According to r2SCAN+rVV10, C5H9Cl4FeN2 (P21) has an AFM ordering temperature (T_N) of 4.0 K, a T_MFA of 10 K and a Curie–Weiss θ of -6.3 K. According to r²SCAN, MoCo2Ru (P4/mmm) (remark: With all its spins parallel, the crystal lies 36 meV per spin above this order in r2SCAN, which is far less than in the model. So its spins don't follow the model, and none of these values can be relied on) has an AFM ordering temperature (T_N) of 204 K, a T_MFA of 353 K, a Curie–Weiss θ of -922 K, a total magnon bandwidth W_mag of 192 meV, a maximum magnon velocity of 50 km s⁻¹ and a minimum spin-wave velocity of 13 km s⁻¹. At the r²SCAN level, Zn2MnN3 (Cmc21) shows an AFM ordering temperature (T_N) of 63 K, a T_MFA of 234 K and a Curie–Weiss θ of 190 K. According to r²SCAN, LiGdRhSb (F-43m) has an AFM ordering temperature (T_N) of 3.5 K, a T_MFA of 8.3 K, a Curie–Weiss θ of -14 K, a total magnon bandwidth W_mag of 1.2 meV, a maximum magnon velocity of 0.68 km s⁻¹ and a minimum spin-wave velocity of 0.17 km s⁻¹. At the r2SCAN+U level, Sr2MnSnO6 (P4/mmm) shows an AFM ordering temperature (T_N) of 22 K, a T_MFA of 60 K, a Curie–Weiss θ of -54 K, a total magnon bandwidth W_mag of 14 meV and a maximum magnon velocity of 3.7 km s⁻¹. According to r2SCAN+U, BaVF4 (Cmcm) has an AFM ordering temperature (T_N) of 36 K, a T_MFA of 90 K, a Curie–Weiss θ of -90 K, a total magnon bandwidth W_mag of 16 meV and a maximum magnon velocity of 6.1 km s⁻¹. At the r²SCAN level, Rb2CrMoN4 (R3) shows an AFM ordering temperature (T_N) of 87 K, a T_MFA of 125 K, a Curie–Weiss θ of -304 K, a total magnon bandwidth W_mag of 63 meV and a maximum magnon velocity of 46 km s⁻¹. At the r2SCAN+U level, cobalt metaborate (CoB2O4) (C2/c) shows an AFM ordering temperature (T_N) of 30 K, a T_MFA of 45 K, a Curie–Weiss θ of 1.8 K, a total magnon bandwidth W_mag of 12 meV, a maximum magnon velocity of 2.8 km s⁻¹ and a minimum spin-wave velocity of 1.3 km s⁻¹.